## SnCuO2 (space group P4mm), isolated sheet, 2-layer-thick film
PBE+D3(BJ) results
remark: doubtful
workfunction: 5.12 eV

## (0001)-oriented delta-Al3Pd2 surface, film 10.4 angstroms in thickness
r2SCAN results
remark: doubtful: it includes the strain energy of another functional's geometry
surface energy γ: 1.57 J/m^2

## spinel cadmium gallium oxide (space group Fd-3m)
GFN1-xTB (tight binding) results
cell volume per atom: 12.3 Å³/atom

## nickel monoaluminide (NiAl) (space group R-3m), Ge-for-Al substitution, on 1 of 16 sublattice sites
PBE results
density of states N(E) averaged over approximately E_F ± 0.4 eV: 0.495 states/eV per atom

## (010)-oriented SnGeO4 surface (space group Cmmm), film 13.1 angstroms in thickness
PBEsol results
CBM depth below vacuum: 6.50 eV

## BiPd3SbSe2 (space group C2/m)
PET-OMAD-S (machine-learned potential) results
transverse acoustic velocity v_T in polycrystalline form: 1.325 km s⁻¹
Debye temperature derived from elastic moduli: 162.6 K

## (010)-oriented Mo4W surface (space group Fmmm), film 8.9 angstroms in thickness
PBE results
workfunction: 4.82 eV

## W2VGe6 (space group C2/m)
MACE-MPA-0 (machine-learned potential) results
Debye temperature derived from elastic moduli: 453.8 K

## WTaS4, Cl-for-S substitution (next to 1 Ta and 2 W) in a sheet, dopant: Cl, 6.25%
revPBE results
density of states N(E) averaged over approximately E_F ± 0.4 eV: 0.336 states/eV per atom

## LiCrS2 (space group C2/m)
r2SCAN results
maximum atom-resolved spin moment: 2.747 μ_B
experiment: LiCrS2 (phase not stated): ordered moment = 2.26 μB (for Cr, 4.2 K)

## Al4AsP3 (space group P-43m)
PBEsol+D3(BJ) results
m_h* (harmonic average over directions): 0.322 m_e
VRH shear modulus G: 44.11 GPa
VRH Young's modulus: 113.3 GPa
highest Γ-point phonon frequency of the simulation cell: 436.8 cm⁻¹
ΔE_mix vs. F-43m AlP and F-43m AlAs: 4.796 meV atom⁻¹
Hill-averaged Poisson ratio: 0.284

## GeSi3O8 (space group Cmmm)
HSE06 results
calculated largest spacing between adjacent energy levels near the Fermi level: 5.981 eV
calculated gap between the highest occupied and lowest unoccupied levels: 5.981 eV

## In2GaPAs2 (space group Imm2), Ti substituting for In (next to 4 As), 1 in 10
PBE results
remark: doubtful: the moment doesn't fit the electron count, so bands are partly filled on this k-mesh
calculated largest spacing between adjacent energy levels near the Fermi level: 0.400 eV
calculated gap between the highest occupied and lowest unoccupied levels: 0.000 eV

## (11-20)-oriented MoNbN2 surface (space group P3m1), film 7.3 angstroms in thickness
r2SCAN results
workfunction: 3.86 eV

## (010)-oriented Ge2N2O surface (space group Cc), film 5.4 angstroms in thickness
SevenNet-0 (machine-learned potential) results
surface energy γ: 1.01 J/m^2

## hafnium zirconate (HfZrO4) (space group Pc), (010) face, film 10.1 angstroms in thickness
MACE-MPA-0+D3(BJ) (machine-learned potential) results
surface energy γ: 1.91 J/m^2

## LiRbO (space group P63/mmc), Hg-for-Li substitution, on 1 of 8 sublattice sites
PBEsol results
ΔE_sub: 3.23 eV

## scandium orthoniobate (ScNbO4) (space group Cmc21)
MACE-MPA-0 (machine-learned potential) results
ΔE_f: -3.06 eV atom⁻¹

## (010)-oriented NiFe2 surface (space group Immm), film 6.8 angstroms in thickness
r2SCAN results
density of states N(E) averaged over approximately E_F ± 0.2 eV: 0.787 states/eV per atom
DOS spin polarization near E_F: -61.78 %
maximum atom-resolved spin moment: 3.048 μ_B

## (001)-oriented cotunnite hafnium dioxide surface (space group Pnma), film 6.5 angstroms in thickness
PBE results
CBM depth below vacuum: 3.56 eV
experiment: HfO2 (phase not stated): electron affinity = 2.7 eV

## Mg2TiO4 (space group P4122), F substituting for O (next to 3 Mg and 1 Ti), 1 in 16
LDA results
a-axis length: 5.926 Å
c-axis length: 8.337 Å
⟨d_NN⟩ (dopant site, 4-fold coordination): 2.112 Å
change in cell volume per atom: 0.608 %

## GaSe, neutral Se vacancy in a sheet, 36-atom cell
r2SCAN results
IP: 5.76 eV

## Mg6SiSnGe (space group Imm2)
PBE results
average distance between Sn and its 8 nearest neighbours: 2.897 Å

## ScMgSe2I (space group I-4m2), Mn-for-Sc substitution, on 1 of 5 sublattice sites
r2SCAN results
a-axis length: 4.294 Å
c-axis length: 15.88 Å
⟨d_NN⟩ (dopant site, 4-fold coordination): 2.490 Å
change in cell volume per atom: -1.304 %

## Al2AsP (space group P3m1), neutral vacant P site, 36-atom host supercell
PBE results
remark: doubtful
total spin moment per cell: 0.250 μ_B
maximum atom-resolved spin moment: 0.016 μ_B

## (11-20)-oriented AlInPAs surface (space group R3m), film 8.1 angstroms in thickness
HSE06 results
calculated E_gap: 1.92 eV

## ZrO2 (space group Pca21), neutral Zr vacancy, 24-atom cell
PBEsol results
average outward displacement of the defect's nearest neighbors: 0.265 Å
displacement d_max of the most displaced host atom: 0.924 Å

## 1T-niobium(IV) sulfide (space group P-3m1), isolated sheet, 1-layer slab
optB88-vdW results
remark: doubtful: it includes the strain energy of another functional's geometry
ΔE_f: -1.13 eV atom⁻¹

## In2Ag2Se3S (space group C2)
SevenNet-0 (machine-learned potential) results
VRH shear modulus G: 11.16 GPa
VRH Young's modulus: 30.85 GPa
highest Γ-point phonon frequency of the simulation cell: 269.6 cm⁻¹
ΔE_mix vs. I-42d AgInSe2 and I-42d AgInS2: 1.210 meV atom⁻¹
Hill-averaged Poisson ratio: 0.382
longitudinal acoustic velocity (polycrystalline average): 3.331 km s⁻¹

## CuCr2S4 (space group I41/amd), Zn substituting for Cu, 1 in 4
PBE results
a-axis length: 6.998 Å
c-axis length: 9.890 Å
⟨d_NN⟩ (dopant site, 4-fold coordination): 2.327 Å
change in cell volume per atom: 1.431 %

## Cu2CdSnO4 (space group C2/m), (010) surface, 4.9 Å film
PBEsol results
surface energy γ: 0.94 J/m^2

## (001)-oriented fcc strontium surface, film 18.0 angstroms in thickness
MACE-MPA-0 (machine-learned potential) results
surface energy γ: 0.28 J/m^2